Ta2NbWS8 (space group P-6m2), H_{i}[0] center, 36-atom cell by DFT (LDA) → N(E) within ~0.4 eV of EF 0.436 states/eV per atom
hcp ruthenium (space group P63/mmc) by vdW-DF3-opt1 → N(E) within ~0.4 eV of EF 0.817 states/eV per atom
FeZnO3 (space group R-3), Cu substituting for Zn, 1 in 8 by DFT (r2SCAN) (remark: doubtful: the cells may differ in a second way, such as a distortion that only some of them made, so their differences needn't come from the stated change) → N(E) within ~0.4 eV of EF 0.228 states/eV per atom, degree of spin polarisation around EF 63.56 %, maximum local spin moment 3.931 μB
Ti2AgAl3 (space group R-3m), He_{i}[0] center, 24-atom cell by MS-PBEl → N(E) within ~0.4 eV of EF 0.602 states/eV per atom, degree of spin polarisation around EF -20.74 %
Ti3TaRu2 (space group P4/mmm), Ru_{Ti}[0] center (8-fold site), 24-atom cell by r2SCAN+SOC → N(E) within ~0.4 eV of EF 0.809 states/eV per atom
ordered Ta0.75Nb0.25P (space group Pmm2), V_{P}[0] center (site 3 of 4), 32-atom cell by r2SCAN+rVV10 → N(E) within ~0.4 eV of EF 0.272 states/eV per atom
Mo3VS6Se2 (space group Cm), Va_{Mo}[0] center (next to 2 S and 4 Se), 24-atom cell by r2SCAN+D3(BJ) (remark: doubtful: the cell, or its vacuum, may be too small for this result) → N(E) within ~0.4 eV of EF 0.395 states/eV per atom
V5Al (space group Cmmm) by DFT (LDA) → N(E) within ~0.4 eV of EF 1.115 states/eV per atom
CaPt2In (space group P63/mmc), Zr_{Ca} center, 1 in 8 by DFT-PBEsol → N(E) within ~0.4 eV of EF 0.435 states/eV per atom
ZrNi2Si3 (space group C2/m) by DFT-PBEsol → N(E) within ~0.4 eV of EF 0.381 states/eV per atom
CuO (cupric oxide) (space group P42/mmc), As_{Cu} center, 1 in 16 by GAM → N(E) within ~0.4 eV of EF 0.636 states/eV per atom
Ti2WAl (space group Fm-3m), Zr_{Ti} center, 1 in 16 by TM → N(E) within ~0.4 eV of EF 0.667 states/eV per atom